Within r²SCAN, Na3Cd2AuO6 [C2/m, No. 12] is found to have an average volume per atom of 12 Å^3/atom.
Tl2YNpCl8 [P2/m, No. 10] was studied in r²SCAN+rVV10, where its average volume per atom equals 32 Å^3/atom.
Within r²SCAN+rVV10, Nd2Br3 [C2/m, No. 12] is found to have an average volume per atom of 32 Å^3/atom.
ZrTa4S8 [P63/mmc] was studied in r²SCAN, where its average volume per atom equals 19 Å^3/atom.
IF3 (iodine(III) fluoride) [Pnma, No. 62] was studied in r²SCAN+rVV10, where its average volume per atom equals 16 Å^3/atom.
Within r²SCAN, Hf3Mn8Al [Cm, No. 8] is found to have an average volume per atom of 15 Å^3/atom.
Within r²SCAN, Sc2Rh [I4/mcm, No. 140] is found to have an average volume per atom of 20 Å^3/atom.
Within r²SCAN+rVV10, Ca5As4 [Cmce, No. 64] is found to have an average volume per atom of 25 Å^3/atom.
Within r²SCAN+rVV10, Rb2Ce2Te5 [Cmce, No. 64] is found to have an average volume per atom of 36 Å^3/atom.
Within r²SCAN+rVV10, Tl2U2Se5 [Cmce, No. 64] is found to have an average volume per atom of 28 Å^3/atom.
La6CAs2 [P21/c, No. 14] was studied in r²SCAN+rVV10, where its average volume per atom equals 29 Å^3/atom.
Within r²SCAN, Sc2Ti2BiSb [I4mm, No. 107] is found to have an average volume per atom of 22 Å^3/atom.
Ba3Pd7B2 [R-3m] was studied in r²SCAN, where its average volume per atom equals 19 Å^3/atom.
Within r²SCAN, Zr4GaC2Sb [P-6m2, No. 187] is found to have an average volume per atom of 17 Å^3/atom.
Within r²SCAN, Ni14RhGe [Amm2, No. 38] is found to have an average volume per atom of 11 Å^3/atom.
Within r²SCAN, YMg15 [P-6m2, No. 187] is found to have an average volume per atom of 23 Å^3/atom.
Na3AuTe2 [R-3c, No. 167] was studied in r²SCAN+rVV10, where its average volume per atom equals 30 Å^3/atom.
Within r²SCAN, Y3CuZn2 [P4/mmm, No. 123] is found to have an average volume per atom of 22 Å^3/atom.
Zr3AuS [Cmcm] was studied in r²SCAN, where its average volume per atom equals 20 Å^3/atom.
Within r²SCAN, Tl3Sr2BiO8 [R3m, No. 160] is found to have an average volume per atom of 17 Å^3/atom.
Sc2MgIn5 [Amm2] was studied in r²SCAN, where its average volume per atom equals 22 Å^3/atom.
Within r²SCAN, YZn3Si [I4mm] is found to have an average volume per atom of 17 Å^3/atom.
OsGa2 [Fddd, No. 70] was studied in r²SCAN, where its average volume per atom equals 14 Å^3/atom.
Within r²SCAN, Sr2EuBiO6 [R-3, No. 148] is found to have an average volume per atom of 15 Å^3/atom.